First-principles data

- periclase (magnesium monoxide), complex formed by a scandium atom occupying a magnesium lattice site and a nitrogen atom occupying an oxygen lattice site, charge 0, C4v symmetry, local vibrational mode: the only one, mainly a stretch of Sc-N: PBEsol at r2SCAN's lattice (remark: its lab check passed, but had no case like this) harmonic wavenumber 732 cm-1
- monoclinic zirconium oxide, complex formed by an yttrium atom occupying a zirconium lattice site and a carbon atom occupying an oxygen lattice site, charge -1, at a 4-fold site of O, C1 symmetry, local vibrational mode: the only one, an asymmetric Zr-C-Zr stretch: HSE06 at r2SCAN's lattice (remark: its lab check passed, but had no case like this; may lie within the host's longitudinal optical band) harmonic wavenumber 838 cm-1
- aminated monoclinic HfO2(001), with 3.8 bridging NH2 and 3.8 bridging OH per nm², band of the bend of OH bonded to two Hf (the 3rd highest in wavenumber of 3 such; 2 modes per cell) at the reacting site after the step N-H* + HfCl4 → N-HfCl3* + HCl, 1.1 nm² cell: rev-vdW-DF2 (remark: such values missed their lab check in r2SCAN+rVV10; the product may have lower forms) harmonic wavenumber (intensity-weighted mean) 871 cm-1
- Si(100)-(2×1)-H phase with all dimers doubly occupied as H–Si–Si–H, band of the skeletal bend at Si bonded to C, two O and Si (mixed with the Si-Si stretch of Si bonded to C, two O and Si; the highest in wavenumber of 3 such; one mode per cell) at the reacting site after the step Si-H* + SiPh(OMe)3 → Si-SiPh(OMe)2* + MeOH, 1.2 nm² supercell: r2SCAN+rVV10 (remark: the product may have lower forms) harmonic wavenumber 546 cm-1, harmonic wavenumber with D in place of H 526 cm-1
- Mo(110) (clean), band of the C-H stretch of CH bonded to two C and two Mo (the higher in wavenumber of 2 such; one mode per cell) at the reacting site after the step C5H5* → C5H4* + H* (earlier: Cp is adsorbed alone), 1.1 nm² supercell: r2SCAN+rVV10 (remark: such values missed their lab check in r2SCAN+rVV10; the product may have lower forms) harmonic wavenumber 2905 cm-1, anharmonic wavenumber (Morse estimate) 2753 cm-1, harmonic wavenumber with D in place of H 2152 cm-1
- rhombohedral LaAlO3 (space group R-3c), interstitial H next to interstitial H, charge +2, Ci symmetry, local vibrational mode: the 4th highest of 5, shared by the defect's H and H: r2SCAN harmonic wavenumber 1131 cm-1, harmonic wavenumber (D in place of H at both of the defect's H) 808 cm-1
- 4H-carborundum, complex formed by oxygen at an interstitial site and a titanium atom occupying a silicon lattice site, 4H polytype, charge +1, Cs symmetry, local vibrational mode: the 2nd highest of 2, mostly of atoms other than the defect's O: r2SCAN (remark: may lie within the host's longitudinal optical band) harmonic wavenumber 970 cm-1
- Au(111) (clean), band of the rock of CH3 bonded to Si (mixed with the antisymmetric Si-C stretch of CH3 bonded to Si; the 2nd highest in wavenumber of 3 such; 2 modes per cell) at the reacting site after the step SiMe3(NMe2) → SiMe3* + NMe2*, 1.2 nm² supercell: PBEsol (remark: such values missed their lab check in r2SCAN+rVV10; the real surface's full reconstruction is left out; the product may have lower forms) harmonic wavenumber (intensity-weighted mean) 720 cm-1
- zinc-blende ZnSe, complex formed by a nitrogen atom occupying a selenium lattice site and an aluminum atom occupying a zinc lattice site, charge 0, C3v symmetry, local vibrational mode: the 3rd highest of 4: PBEsol at r2SCAN's lattice harmonic wavenumber (64-site cell, one k-point) 321 cm-1
- a-SiO<sub>2</sub> terminated by OH at an areal density of 4.1 nm⁻², band of the O-H stretch of OH bonded to Hf (the lower in wavenumber of 2 such; one mode per cell) at the reacting site after the step O-H* + O-Hf(OH)3* → (O)2Hf(OH)2* + H2O (earlier: HfCl4 binds at O-H and loses Cl as HCl, then H2O replaces the grafted group's Cl with OH, releasing HCl (three times)), 1.5 nm² supercell: PBEsol (remark: such values missed their lab check in r2SCAN+rVV10; one small patch, and a learned potential made the glass; the product may have lower forms) harmonic wavenumber 3729 cm-1
- clean Si<sub>0.75</sub>Ge<sub>0.25</sub>(001) (2 × 1), gain peak (mostly the antisymmetric P-H stretch of PH2 bonded to Si) in the infrared difference spectrum (after less before, reacting groups only, field normal to the surface, 20 cm-1 line width) of the step PH3(g) → PH2* + H* (at the two atoms of one dimer (bare Si and bare Si)), 2.4 nm² supercell: r2SCAN+rVV10 (remark: the product may have lower forms) harmonic wavenumber 2355 cm-1
- chlorinated α-Al2O3(0001), with 5.1 terminal Cl and 5.1 bridging OH per nm², band of the antisymmetric Al-O stretch of OH bonded to three Al (7 modes per cell), 1.4 nm² supercell: r2SCAN+rVV10 (remark: such values missed their lab check in r2SCAN+rVV10) harmonic wavenumber (intensity-weighted mean) 646 cm-1, harmonic wavenumber with D in place of H 632 cm-1
- Ru(0001), with a quarter layer of O in hcp hollows (2×2), band of the skeletal bend at C bonded to three C and Pt (mixed with the skeletal bend at CH bonded to two C and Pt; the higher in wavenumber of 2 such; one mode per cell) at the reacting site after the step Pt(MeCp)Me3 → Pt(MeCp)Me2* + Me*, 1.0 nm² cell: rev-vdW-DF2 (remark: such values missed their lab check in r2SCAN+rVV10; the product may have lower forms) harmonic wavenumber 545 cm-1
- Ge(111), with one H on each top Ge atom, band of the antisymmetric Mo-O stretch of O bonded to Mo (one mode per cell) at the reacting site after the step Ge-H* + MoO2Cl2 → Ge-MoO2Cl* + HCl, 1.2 nm² cell: rev-vdW-DF2 (remark: the product may have lower forms) harmonic wavenumber 942 cm-1
- a-InGaZnO<sub>4</sub> terminated by OH at an areal density of 6.9 nm⁻², band of the antisymmetric C-H stretch of CH3 bonded to C (6 modes per cell) at the reacting site before the step O-SiH2(NHtBu)* + H2O → O-SiH2(OH)* + tBuNH2 (earlier: SiH2(NHtBu)2 binds at O-H and loses NHtBu as tBuNH2), 1.2 nm² supercell: r2SCAN+rVV10 (remark: such values missed their lab check in r2SCAN+rVV10; one small patch, and a learned potential made the glass) harmonic wavenumber (intensity-weighted mean) 3086 cm-1, anharmonic wavenumber (Morse estimate) 2956 cm-1, harmonic wavenumber with D in place of H 2285 cm-1
- Cu(100) (clean), band of the rock of CH3 bonded to N (the highest in wavenumber of 4 such; one mode per cell) at the reacting site after the step SiMe3(NMe2) → SiMe3* + NMe2*, 1.0 nm² supercell: rev-vdW-DF2 (remark: such values missed their lab check in r2SCAN+rVV10; the product may have lower forms) harmonic wavenumber 1171 cm-1
- wurtzite aluminium nitride (space group P6<sub>3</sub>mc), complex formed by hydrogen at an interstitial site and an yttrium atom occupying an aluminum lattice site, charge +1, Cs symmetry, local vibrational mode: the 2nd highest of 4, a bend or wag of H across its bond to N: r2SCAN harmonic wavenumber 1014 cm-1
- wurtzite zinc monoxide, complex formed by the oxygen vacancy and a nitrogen atom occupying an oxygen lattice site, charge +1, Cs symmetry, local vibrational mode: the 3rd highest of 3 found about its light atoms, mostly of atoms other than the defect's N, in a phonon gap: PBEsol at r2SCAN's lattice (remark: its lab check passed, but had no case like this) harmonic wavenumber 272 cm-1
- (0001) surface of β-Si<sub>3</sub>N<sub>4</sub> bearing 6.0 NH<sub>2</sub> and 6.0 NH per square nanometer, band of the antisymmetric B-H stretch of BH2 bonded to B and N (2 modes per cell) at the reacting site after the step N-H* + B2H6 → N-B2H5* + H2, 1.5 nm² supercell: rev-vdW-DF2 (remark: such values missed their lab check in r2SCAN+rVV10; the product may have lower forms) harmonic wavenumber (intensity-weighted mean) 2535 cm-1
- cubic Y2O3 (space group Ia-3), Si on Y's site next to Zr on Y's site, charge 0, C1 symmetry, local vibrational mode: the 3rd highest of 3: PBEsol at r2SCAN's lattice (remark: its lab check passed, but had no case like this) harmonic wavenumber 671 cm-1
- hexagonal lanthanum(III) oxide (space group P-3m1), complex formed by hydrogen at an interstitial site and an yttrium atom occupying a lanthanum lattice site, charge +1, C1 symmetry, local vibrational mode: the 3rd highest of 3, a bend or wag of H across its bond to O: r2SCAN harmonic wavenumber 667 cm-1
- hexagonal gallium mononitride, complex formed by beryllium at an interstitial site and an arsenic atom occupying a nitrogen lattice site, charge +2, Cs symmetry, local vibrational mode: the highest of 7: PBEsol at r2SCAN's lattice (remark: may lie within the host's longitudinal optical band) harmonic wavenumber 751 cm-1
- OH/H-terminated GaAs(110) (one OH on each surface Ga, one H on each surface As), band of the Si-O stretch of O bonded to Ga and Si (mixed with the Ga-O stretch of O bonded to Ga and Si; one mode per cell) at the reacting site after the step O-H* + SiMe3(NMe2) → O-SiMe3* + HNMe2, 1.4 nm² supercell: rev-vdW-DF2 (remark: the product may have lower forms) harmonic wavenumber 910 cm-1
- bixbyite indium sesquioxide (space group Ia-3), complex formed by a nitrogen atom occupying an oxygen lattice site and a magnesium atom occupying an indium lattice site, charge +1, C1 symmetry, local vibrational mode: the highest of 2, mainly a stretch of O-N: PBEsol at r2SCAN's lattice (remark: its lab check passed, but had no case like this) harmonic wavenumber 1028 cm-1
- bare InAs(110) surface, band of the rock of CH3 bonded to Si (the highest in wavenumber of 3 such; 3 modes per cell) at the reacting site after the step SiMe3(NMe2) → SiMe3* + NMe2*, 1.6 nm² supercell: r2SCAN+rVV10 (remark: the product may have lower forms) harmonic wavenumber (intensity-weighted mean) 848 cm-1, harmonic wavenumber with D in place of H 702 cm-1
- β-gallia, complex formed by a nitrogen atom occupying an oxygen lattice site and a lithium atom occupying a gallium lattice site, charge +2, at a 3-fold site of O and a 4-fold site of Ga, C1 symmetry, local vibrational mode: the 2nd highest of 3, an asymmetric O-N-O stretch: PBEsol at r2SCAN's lattice (remark: its lab check passed, but had no case like this) harmonic wavenumber (80-site cell, one k-point) 990 cm-1
- wurtzite BeO (space group P63mc), B on Be's site next to B on Be's site, charge -2, C1 symmetry, local vibrational mode: the highest of 2, shared by the defect's B and B: PBEsol at r2SCAN's lattice (remark: its lab check passed, but had no case like this) harmonic wavenumber 1382 cm-1